Calculated properties

ordinary Si-Si bond with an additional fluorine atom close to the interface between SiO2 and Si0.75Ge0.25(001) coherently strained to Si, 1.6 Å from interface 1 on the Si0.75Ge0.25 side by DFT-HSE06 (remark: one site in one model; shallow levels aren't counted; its depth differs with its charge) => equilibrium trap charge state with the Fermi level at Ev of Si0.75Ge0.25 1 e, q (EF at Si0.75Ge0.25 CBM) -1 e
silicon vacancy near the interface of pseudomorphic silicon on Si0.75Ge0.25(001), d = 2.0 Å into Si from interface 1, 4 bonded Si neighbours by DFT-HSE06 (remark: one site in one model; shallow levels aren't counted; a nearby site is lower; a lower state of another sort isn't counted) => equilibrium trap charge state with the Fermi level at Ev of Si0.75Ge0.25 0.00 e, q (EF at Si0.75Ge0.25 CBM) -2 e